Calculated properties

Task: estimate the r2SCAN on r2SCAN+rVV10 geometries result for an unsupported 5-cation-layer ZrO2 (001) slab cleaved from the antipolar Pbca phase (indices in the a, b, c = 10.1, 5.3, 5.1 Å setting, adsorbate-free) (remark: not checked against measurements).
Answer: surface energy σ (mean of both faces) 1.78 J m-2, excess energy over the monoclinic bulk crystal (space group P21/c) 629.7 meV per cation, bulk energy difference ΔE, parent phase minus monoclinic (P21/c) phase 39.8 meV per cation and vacuum-level difference ΔE_vac between the two sides (absolute value) 0.00 eV